## Ge5CdSe4Te2 (space group Pmm2, #25)
r2SCAN results
formation enthalpy: 0.04 eV atom⁻¹

## HfZrVS6 (space group P312, #149)
r²SCAN+D3(BJ) results
magnetic moment per atom: 0.11 μ_B/atom

## CuVF6 (space group R-3, #148)
HSE06 results
remark: doubtful
direction-averaged hole mass m_h (harmonic mean): 1.762 m_0

## Ta11Cr (space group Cmmm, #65), pressurized to 16 GPa
r2SCAN results
lattice parameter a: 4.521 Å
lattice constant b: 13.56 Å
c-axis lattice parameter: 6.422 Å
crystal density: 17.22 g/cm3
mean distance to the closest neighbouring atom: 2.728 Å
minimum distance from Cr to its nearest neighbors: 2.689 Å

## Mn3Pt12Cu (space group P4/mmm, #123)
r2SCAN results
cell volume per atom: 14.8 A^3/atom

## MgSn3 (space group Pm-3m)
PBEsol results
DOS within ~0.2 eV of E_F: 0.448 states/eV per atom

## Nb5CN4 (space group R-3m), at 10 GPa
HSE06 results
calculated E_gap: 0.00 eV

## C12F8N4O2 (space group C2/m)
LDA results
remark: doubtful: it includes the strain energy of another functional's geometry
formation enthalpy: -0.61 eV atom⁻¹

## LiLaRu2O6 (space group P4/mmm)
SCAN results
calculated E_gap: 0.00 eV

## SrGeF6 (space group Fm-3m)
SCAN results
calculated direct gap E_g,dir: 7.067 eV

## AgMnAuAsTe4 (space group I-4, #82)
BEEF-vdW results
cell volume per atom: 32.9 A^3/atom

## In2HfBr2I4 (space group C2/m, #12)
LAK results
calculated E_gap: 2.39 eV